Calculated properties

crystal; symmetry; system; observed; method; remark; result
Si(100)-(2×1), with one H on each dimer atom, after replacing 1.7 H per nm² by F; -; reaction H(surface) + HF(g) → F(surface) + H2(g), 1.18 nm² cell; -; HSE06//r2SCAN+rVV10; r2SCAN+rVV10 missed its lab check on metals; "average reaction energy from zero to this coverage -0.83 eV; average reaction energy from 0.8 per nm² to this coverage -0.83 eV"
gas-phase dissociative electron attachment e⁻ + ZnMe(OPh) → Zn(OPh)⁻ + CH3; -; -; -; r2SCAN-D4//ωB97X-D3(BJ); not checked against measurements; thermochemical onset at 0 K 0.82 eV
non-crystalline HfO2 with 6.7 surface OH groups per square nanometer; -; "methoxo(methyl)bis(methylcyclopentadienyl)hafnium adsorbed on a full inhibitor layer of aniline (bound by aniline + OH* → C6H6N* + H2O; 4.2 per nm²), less one molecule per cell,, surface cell area 1.19 nm²"; -; HSE06-D3(BJ)//r2SCAN+rVV10; "not checked against measurements; one patch of a glass that a learned potential made"; ΔE_ads for the molecularly adsorbed state (negative = stable) -0.99 eV
isolated neutral Cr–Bi atom pair; -; spin-polarized (unrestricted), lowest state found; -; scalar-relativistic r2SCAN; -; "net number of unpaired electrons at 0.3 Å 3; net number of unpaired electrons at 0.35 Å 1; net number of unpaired electrons at 0.4 Å 1; net number of unpaired electrons at 0.45 Å 1; net number of unpaired electrons at 0.5 Å 1; net number of unpaired electrons at 0.6 Å 1"
bare RuAl(110) surface; -; "C atom (in C5CrO5; bonded to O and Cr; one of 2 alike) of reacted Cr(CO)6 (split into C5CrO5 (on Al and Ru) and CO (on Al and Ru)), coverage = 1.00/nm2"; -; RPBE ΔSCF on r2SCAN+rVV10 geometries; "not checked against measurements; other products may be lower"; C 1s core-electron binding energy shift (ΔCEBE) from the C with bonded neighbours O and Cr in Cr(CO)6 vapour, once the pre-adsorption work function is added to the surface value -3.19 eV
Mo4O11; P21/c; -; formation enthalpy = -2834 kJ/mol (mP60, single crystal, 298.15 K, derived from peritectic phase equilibrium); optB88-vdW//rev-vdW-DF2; "not checked against measurements; has imaginary modes"; formation energy -2.18 eV/atom
a-InGaZnO (In:Ga:Zn = 4:2:3); -; "O atom (bonded to 1 In and 2 Ga; 3.28 Å from the defect) at an O vacancy (charge 0; the missing O was bonded to 2 In and 2 Ga; nearest metals Ga at 1.5 Å, Ga at 1.9 Å, In at 2.4 Å, In at 2.5 Å and Zn at 3.5 Å)"; -; HSE06 on r2SCAN geometries; "such values missed their lab check; a learned potential made the glass; it may ionize in a larger cell"; ¹⁷O quadrupolar coupling constant C_Q 5.86 MHz
β-Si3N4; P63/m; interstitial Si, charge -2, Cs symmetry, atom: the defect's Si, with 2 N and 4 Si as neighbours; -; r²SCAN; -; "maximum eigenvalue of the atom's 3×3 on-site Hessian block (all other atoms frozen) 18.5 eV/Å²; intermediate principal value of the onsite force-constant tensor Φ_ii (all other atoms clamped) 9.11 eV/Å²; smallest eigenvalue of the on-site force-constant matrix with all other atoms held fixed 7.20 eV/Å²"
AlN in non-crystalline form; -; reaction Al-N + H2 → Al-H + H-N of one molecule with one Al-N bond, at one 2.06 Å bond picked as typical, with the attacked Al bonded to 4 N, and the leaving N to 5 Al at angles of 90°, 96°, 110° and 154° to the bond, in the product; -; r2SCAN+rVV10; "a learned potential made the glass; other bonds change too; the molecule falls apart with no barrier"; "Bader charge on the attacked Al atom 2.35 e; net atomic charge of the leaving N from Bader analysis -2.01 e; Bader charge q of the attacking H from the incoming molecule -0.78 e; Bader effective charge of the H atom that undergoes transfer 0.36 e"
TiO2:Sc (rutile, 2 Sc_Ti + 1 V_O in 12 f.u.); -; unstressed, most stable arrangement identified, Pm space group; -; GGA-PBEsol; "not checked against measurements; the rutile cell can't hold a distortion that may lower it"; "lowest Γ-point optical phonon frequency (35-atom cell, no LO-TO splitting) 82 1/cm; highest optic-mode wavenumber at the Brillouin-zone centre (cell of 35 atoms, LO–TO splitting omitted) 827 1/cm"
MoOBr3* dissociation to MoBr3* + O* at the (111) surface of molybdenum; -; -; -; optB88-vdW//rev-vdW-DF2; this method puts whole depositions too far uphill; reaction energy at infinite separation of the adsorbed species -1.51 eV
reaction NbO(OH)2(g) + e⁻ → NbO(OH)(g) + OH⁻(g); -; -; -; PBE0-D3(BJ)//ωB97X-D3(BJ); not checked against measurements; thermochemical onset at 0 K 3.62 eV
YClI⁻ formation by electron attachment to gas-phase YCl2I with loss of a neutral chlorine atom; -; -; -; r2SCAN-D4//ωB97X-D3(BJ); not checked against measurements; thermochemical onset at 0 K 4.05 eV
hafnium(III) nitride; Fm-3m; Si_N defect; -; r²SCAN; not checked against measurements; dissolution energy of Si with bulk Si and N2 as reference states 5.93 eV
CH2C(O)CHCO adsorbed on Ru(10-11); -; -; -; rev-vdW-DF2; -; "shortest C-Ru distance (adsorbate C, surface Ru) 2.05 angstrom; shortest O-Ru distance (adsorbate O, surface Ru) 2.06 angstrom; C-H bond length of the adsorbed species 1.09 angstrom; longest intra-adsorbate C-C bond length 1.45 angstrom; longest C–O bond in the adsorbed species 1.37 angstrom"
gas-phase reaction GeMe3 → GeMe2 + Me; -; -; -; a collision-limit estimate on ωB97M(2)//PBE0-D3(BJ); "not checked against measurements; a structure keeps a stray imaginary mode"; "log10 of an upper bound on the high-pressure rate constant in s⁻¹ at 200 °C -5.1; log10 of an upper bound on the high-pressure rate constant in s⁻¹ at 300 °C -1.1; log10 of an upper bound on the high-pressure rate constant in s⁻¹ at 400 °C 1.7"